Computed values

| Compound | Space group | System | Method | Remark | Result |
|---|---|---|---|---|---|
| Si(100)-(2×1), with one NH2 and one H on each dimer, and every NH2 on the same side of the row | - | band of the C-C stretch of CH3 bonded to C (mixed with the N-C stretch of CH2 bonded to C and N; the lower in wavenumber of 2 such; 2 modes per cell) at the reacting site after the step N-H* + Hf(NEtMe)4 → N-Hf(NEtMe)3* + HNEtMe, 1.2 nm² cell | PBEsol | the product may have lower forms | intensity-weighted mean harmonic frequency 870 cm-1 |
| monoclinic HfO2 | P21/c | Si on Hf's site next to Sn on Hf's site, charge +1, spin 1/2, about C1 symmetry, nucleus: Sn with 6 O at 1.99 to 2.11 Å, part of the defect, 4.86 Å from the atom with the most spin | r2SCAN on HSE06 geometries | the isotropic part lacks core polarization | isotropic component of the tin-119 hyperfine tensor 0.59 MHz; ¹¹⁹Sn dipolar hyperfine coupling T (A∥ = a_iso + 2T) -0.28 MHz |
| reaction Cu(vtms)* → Cu* + vtms* on Cu(111) | - | vtms: vinyltrimethylsilane, SiC5H12 | harmonic transition-state theory on optB88-vdW//rev-vdW-DF2 | the same calculation in rev-vdW-DF2 missed its lab check on barriers; DFT didn't follow the whole path | log10 kf(200 °C) in s⁻¹ 4.7; log10 kf(300 °C) in s⁻¹ 6.2; log10 kf(400 °C) in s⁻¹ 7.2; common logarithm of the rate constant of the back reaction in s⁻¹ per site, at 300 °C and unit coverages 12.7 |
| antipolar orthorhombic (Pbca) ZrO2 with Mg on 3.12% of the cation sites and Ta on 6.25% of the cation sites | - | stress-free, one quasi-random Zr29Ta2MgO64 cell | r2SCAN+rVV10 | not checked against measurements | energy relative to the polar orthorhombic Pca2_1 phase -13.2 meV per formula unit |
| cubic RuAl (ruthenium monoaluminide) | Pm-3m | random distribution of Mg on the Ru sublattice, 24% of Ru sites, equivalent to 11.8 per 100 total lattice sites | PBEsol | - | RMS atomic displacement from lattice sites 0.16 Å; largest principal strain against the perfect crystal at equal volume, in any cell, uncertain by up to 2 points 0.4 % |
| the aqueous conversion of [Pt(C2H6NO)(H2O)2]⁺ (square planar, singlet, ligand bound by 1 alcohol O and 1 amine N) to [Pt(C2H7NO)(OH)(H2O)]⁺ (square planar, singlet, ligand bound by 1 alcohol OH and 1 amine N, protonated at coordinated alcohol O) | - | balanced by liquid water; ligand, in any protonation state: ethanolamine | LC-ωPBE-D3(BJ)/SMD//B3LYP-D4 with no outer waters | not checked against measurements | standard Gibbs free energy change at 25 °C 2.5 kJ mol⁻¹ |
| bare TiO2 anatase (101) surface | - | C atom (bonded to 3 H and N; one of 2 alike) of intact adsorbed HNMe2, adsorbed at a surface density of 0.86 × 10¹⁴ per cm² | HSE06 ΔSCF on r2SCAN+rVV10 geometries | not checked against measurements | C 1s CLS referenced to C bonded to 3 H and N in free HNMe2 molecule 0.02 eV |
| the reaction Zr(CH3)2* → Zr(CH3)* + CH3* on Si-terminated ZrSi2(021) (axes c < a < b) | - | - | RPBE//rev-vdW-DF2 | the barrier may be too low, as DFT didn't follow the whole path | forward barrier Ea,fwd, referenced to the adsorbed reactant 0.18 eV |
| bare NiAl(110) | - | ordered monolayer of the carboxylic acid C8H8O2 (R-COOH → RCOO* + ½ H2, R = benzyl) | r2SCAN+rVV10 on rev-vdW-DF2 geometries | not checked against measurements; a small difference, which magnifies errors | ΔE_rxn per additional molecule for a coverage change from 3.46 to 4.33 nm⁻² (exothermic if negative) -1.7 eV |
| cubic RuSi (ruthenium monosilicide) | Pm-3m | vacancy-assisted Nb migration, substitutional on the Si site, paired with V_Si | r2SCAN | this method missed its lab check; may not be converged with the cell's size | extrinsic diffusion activation energy (fixed vacancy concentration) 3.91 eV |
| (0001)-oriented hexagonal La2O3 with a hydroxylated surface carrying 10.0 OH sites per nm² | - | surface O atom (bonded to H and 2 La, and to In of the adsorbate; donating an H bond to O; 0.2 Å above the adsorbate-free surface's top heavy atom) beside the adsorbed product of the step O-H* + InMe3 → O-InMe2* + CH4, adsorbed at a surface density of 0.83 × 10¹⁴ per cm² | r2SCAN on r2SCAN+rVV10 geometries | one of several forms of this termination; the surface is metastable, as it has a lower form; the product may have lower forms; a little less sure, as it converged slowly | Bader charge on O in the core-hole state, including the charge of the hole -0.88 e |
| amorphous Ga-Zn oxide (Ga:Zn = 2:1) | - | O atom (bonded to 2 Ga and 1 Zn; 3.21 Å from the defect) at interstitial H (charge -1; as H on metal; nearest metals Ga at 1.6 Å, Zn at 1.8 Å, Ga at 2.9 Å, Ga at 3.2 Å and Zn at 3.2 Å) | r2SCAN | such values missed their lab check; a learned potential made the glass; usually not the lowest form at this charge | ¹⁷O QCC (C_Q) 5.91 MHz; quadrupolar asymmetry parameter ηQ 0.23 |
| the reaction MoCl5* → MoCl4* + Cl* on Mo(321) precovered with 16.2 B per nm² | - | 1.11 nm² cell | harmonic transition-state theory on RPBE//rev-vdW-DF2 | it may split as it lands; the search may have missed a lower arrangement of the layer; may be too fast, as any rise to the separated fragments isn't counted | log10 kf(200 °C) in s⁻¹ 11.3; log10 kf(300 °C) in s⁻¹ 11.6; log10 kf(400 °C) in s⁻¹ 11.7 |
| amorphous In-Ga-Zn oxide (In:Ga:Zn = 1:2:1) | - | Ga atom (neighbours O at 1.80, 1.85 and 1.86 Å; nearest metal Zn at 2.81 Å; 1.59 Å from the defect) with the most spin in its sphere at an O vacancy with one H 2.0 Å away (charge 0; as H on metal; the missing O was bonded to 2 Ga and 1 Zn; the metals nearest to the vacant site are Ga at 1.6 Å, Zn at 2.1 Å, Ga at 2.3 Å, Ga at 3.1 Å and Zn at 3.1 Å) | HSE06 on r2SCAN geometries | a learned potential made the glass; this form is never the stable one in HSE06 | integrated s spin density within the atom's PAW sphere 0.080 electrons; spin-up minus spin-down p occupancy of the atom's PAW sphere 0.112 electrons; local d spin magnetization in the PAW sphere 0.013 electrons |
| bare (10-10) β-Si3N4 | - | surface N atom (bonded to 2 Si, and to W of the adsorbate; level with the adsorbate-free surface's top heavy atom; one of 2 alike) beside reacted WF6 (split into F4W (on N) and 2 × F (on Si)), adsorbed at a surface density of 0.76 × 10¹⁴ per cm² | PBEsol ΔSCF on r2SCAN+rVV10 geometries | its lab check passed, but had no case like this; other products may be lower; less sure, as electrons probably drifted into a level that the hole pulls down | EB(N 1s) (adsorbate-free surface E_vac = 0, calibrated to one experimental line) 403.15 eV; N 1s CLS relative to the substrate component -0.51 eV |
| α-aluminum(III) oxide | - | Ga replacing Al neighboring N replacing O, charge 0, spin 1/2, about C1 symmetry, nucleus: Ga with 1 N at 1.89 Å and 5 O at 1.90 to 2.09 Å, part of the defect, 1.89 Å from the atom with the most spin | PBEsol on HSE06 geometries | - | ⁶⁹Ga quadrupolar coupling constant CQ -24.1 MHz; site spin magnetisation (Voronoi-cell integration) 0.004 electrons |
| monoclinic ZrO2 | P21/c | Mo on Zr's site, charge 0, spin 1, about C1 symmetry, nucleus: Zr with 7 O at 2.06 to 2.26 Å, 3.45 Å from the atom with the most spin | DD-PBE0 on HSE06 geometries | hardly checked against measurements for such a metal; the isotropic part is numerically unsure by about 3 MHz; the isotropic part lacks core polarization | isotropic hyperfine parameter a for zirconium-91 -4.66 MHz |
| amorphous indium zinc oxide with an atomic In:Zn ratio of 2:1 | - | Zn atom (bonded to 4 O; 3.49 Å from the defect) at interstitial H (charge +1; as a hydroxyl; nearest metals Zn at 2.4 Å, In at 2.6 Å, In at 2.8 Å, In at 2.8 Å and In at 3.4 Å) | r2SCAN | such values missed their lab check; a learned potential made the glass; includes a lasting rearrangement of the glass | ⁶⁷Zn quadrupolar coupling constant C_Q 24.7 MHz; quadrupolar asymmetry parameter ηQ 0.56 |
| the aqueous cleavage of the Si-N bond of Si(CH3)(NH2)2-NHSiH3 (a cluster model of SiCN) by HF with HCl | - | 3 further explicit waters, etchant at 1 mol/L, its parts already together, associative path | ωB97M-V/SMD//B3LYP-D4 | this method missed its lab check | ΔGRC relative to isolated reactants (T = 25 °C) -37.5 kJ mol⁻¹; G_rel of the 1st TS (forming Si–F bond, 25 °C, zero at separated reactants) -26.7 kJ mol⁻¹; free energy of intermediate 1 (adduct) at 25 °C with respect to the separated reactants -107.9 kJ mol⁻¹; relative Gibbs energy of the adduct INT2 (25 °C, separated reactants as zero) -49.9 kJ mol⁻¹; relative Gibbs energy of intermediate 3 (adduct, 25 °C, separated reactants = 0) -89.3 kJ mol⁻¹; ΔG of the product complex vs. separated reactants (25 °C) -143.4 kJ mol⁻¹ |
| zinc-blende Si0.5Ge0.5 | F-43m | Fe replacing Si, ordered phase of the alloy, minimum-energy defect configuration at each q | DD-r2SCAN | not checked against measurements | relaxation volume for q = -2, EF at the VBM 3.9 Å³; Ω_rel for q = -2 with EF at the conduction-band minimum 9.2 Å³; minimum dE_f/dε over defect orientations for biaxial tensile strain in the (001) plane, q = -2, EF at the VBM -37 meV/%; max. slope of formation energy vs. (001) biaxial tensile strain across orientational variants of the defect, q = -2, EF = VBM -22 meV/%; dE_f/dε for uniaxial stress ∥ [110] (ε > 0 in tension, q = -2, EF = E_VBM, min. over orientations) -18 meV/%; formation energy change per unit tensile strain under [110] uniaxial stress, highest value over orientations, q = -2, EF at the valence band maximum -11 meV/% |
| In-Ga-Zn oxide (amorphous, 5:1:6 metal atomic ratio) | - | O atom (bonded to 1 In and 3 Zn; 3.03 Å from the defect) at an O vacancy holding one H (charge -1; as H on metal; the missing O was bonded to 4 Zn; nearest metals Zn at 1.8 Å, Zn at 1.9 Å, Zn at 2.1 Å, Zn at 2.1 Å and Ga at 3.5 Å) | HSE06 on r2SCAN geometries | such values missed their lab check; a learned potential made the glass; it may ionize in a larger cell; metals trap two of the electrons, and in HSE06 such forms are almost never as stable as charge +1 | ¹⁷O QCC (C_Q) 1.93 MHz |
| gaseous Nb(O)H(OiPr)2 | - | name: hydridodiisopropoxooxoniobium | r2SCAN-D4//ωB97X-D3(BJ) | not checked against measurements | ionization energy without geometry relaxation 9.46 eV; adiabatic IP (cation undergoes rearrangement) 7.07 eV; adiabatic electron affinity Eea 0.43 eV; vertical detachment energy (VDE) of the anion 1.17 eV |
| polar orthorhombic (Pca21) HfO2 with Mg on 6.25% of the cation sites and compensating vacancies on 3.12% of the O sites | - | (111) film, in-plane biaxial strain +2%, a single quasi-random Hf30Mg2O62 configuration, best (lowest) unconstrained path found for reversing P in 32 f.u. | PBEsol | not checked against measurements | polarisation switching barrier 21.3 meV per formula unit |
| Langmuir–Hinshelwood step acac(a) + H2O2(a) → Hacac(a) + OOH(a) over Ni(111) | - | Hacac: acetylacetone (enol), acac: acetylacetonate | RPBE//rev-vdW-DF2 | only an estimate, as no saddle converged; a reactant or product has no intact minimum | transition-state energy relative to the separately adsorbed reactants 0.57 eV |
| (001)-oriented polar orthorhombic ZrO2 (space group Pca2_1) between short-circuited (110)-oriented molybdenum electrodes | - | 8 cation planes thick, bcc Mo strained to fit the film, abrupt single-domain model, polarization counted from cubic fluorite, with 1/2 O removed for each outermost cation at its top interface, polarized away from the top interface | HSE06 band edges on the r2SCAN+rVV10 line-up | this method missed its lab check | n-type Schottky barrier with polarisation pointing away from the interface 1.75 eV; electron barrier height for polarization directed toward the interface 1.82 eV; hole SBH at the interface on the tail side of the polarization vector 3.80 eV; φBp at the interface where P points from the film into the electrode 3.73 eV |
| a Si vacancy near the interface of SiO2 on Si(111) | - | 0.9 Å into the Si from interface 1, at a site bonded to 1 O + 3 Si | HISS | one site in one model; includes a wider rearrangement of the stack; the carrier is trapped on other atoms nearby; its rebonding leaves an atom further out short of a bond; a broken-symmetry spin state; the same calculation in HSE06 missed its lab check | energy of the 0/-1 charge transition level above the valence-band maximum of silicon 1.26 eV |
| hydroxylated α-quartz SiO2(0001) (9.7 geminal OH/nm²) | - | N atom (in C6H20AlN3; bonded to 2 C and Al) of reacted Al(NMe2)3 (turned into C6H20AlN3 (with H2 from the slab, on O)), adsorbed at a surface density of 0.70 × 10¹⁴ per cm² | r2SCAN on r2SCAN+rVV10 geometries | other products may be lower | net Bader charge of the nitrogen atom in the ground state -1.52 e; Bader charge on N in the core-hole state, including the charge of the hole -1.31 e; extra electrons in the adsorbate's Bader volumes with the core hole relative to the ground state (overestimate of charge transfer) 0.08 |
| *HCHO → *HCO + *H on CH2CHCH2*-precovered Rh(111), 3.0 CH2CHCH2* nm⁻² | - | simulation cell of 1.01 nm² in the surface plane | RPBE//rev-vdW-DF2 | any barrier to entering the layer is left out | Ea,app (from the gas-phase reactant) 0.09 eV |
| HCl-covered 4H-SiC(11-20) (7.5 HCl per nm², starting from the bare surface) | - | removal of one surface atom as CCl4(g), lateral cell area of 1.07 nm² | HSE06//r2SCAN+rVV10 | not checked against measurements; an upper bound | E_removal (easiest site found, any ligands from the surface) 13.22 eV |
| Ti(OH)3–OTi(OH)3 + H3O⁺(aq) (Ti–O acid hydrolysis, TiO2 cluster model) | - | 1 explicit waters beyond the reactants, c(etchant) = 1 mol/L, hydrolysis | PBE0-D3(BJ)/SMD//B3LYP-D4 | this method missed its lab check; includes the metal's uptake of water; the metal may hold too few waters; with so few waters the separated reactants lie too high, so the etchant seems too reactive; forms with a further bridge, which can be much lower, were left out | ΔGRC relative to isolated reactants (T = 25 °C) -16.5 kJ mol⁻¹; Gibbs free energy of activation for Ti–O bond cleavage at 25 °C relative to the separated reactants 34.5 kJ mol⁻¹; ΔG of the product complex vs. separated reactants (25 °C) 20.6 kJ mol⁻¹ |
| aqueous cleavage of the Si-B bond of SiH2(OH)-BH3⁻ (a cluster model of boron-doped silicon) by acid hydrolysis with H3O⁺ | - | extra explicit H2O: 3, etchant: 1 mol/L, pathway: direct, no adduct | LC-ωPBE-D3(BJ)/SMD//B3LYP-D4 | this method missed its lab check; probably too high, as the hydronium must stay beside the bond | effective activation Gibbs energy at 25 °C (maximum rise above the lowest preceding minimum, reactants included) 70.3 kJ mol⁻¹; decadic logarithm of the Eyring–Polanyi rate per bond in s⁻¹ at 25 °C with etchant at 1 mol dm⁻³ 0.5 |
| In-Ga-Zn oxide (amorphous, 1:1:4 metal atomic ratio) | - | O atom (bonded to 2 Ga and 2 Zn; 3.50 Å from the defect) at interstitial H (charge -1; as a hydroxyl; nearest metals Zn at 2.3 Å, Zn at 2.5 Å, Zn at 2.5 Å, Zn at 2.6 Å and Ga at 2.9 Å) | r2SCAN | not checked against measurements; a learned potential made the glass; it may ionize in a larger cell; metals trap two of the electrons, and in HSE06 such forms are almost never as stable as charge +1; includes a lasting rearrangement of the glass; without the cell's charged background, about 0.2 eV higher per unit of positive charge; with the core hole its sign may differ | initial-state O 1s core-level binding energy shift relative to the O average in the defect-free film 0.11 eV; initial-state O 1s core-level shift (CLS) from the same atom's binding energy in the pristine structure -0.45 eV |